Task: estimate the RPBE//rev-vdW-DF2 result for the reaction RuOF* → RuF* + O* on Ru(0001) precovered with 3.9 O per nm² (1.02 nm² cell) (remark: this method puts whole depositions too far uphill).
Answer: reaction energy with each species adsorbed separately -0.23 eV

Q: What does optB88-vdW//rev-vdW-DF2 give for *N2H4 + *F → *NH2NH + *HF on Mo(110) (remark: not checked against measurements)?
A: The reaction energy with each species adsorbed separately is 0.49 eV.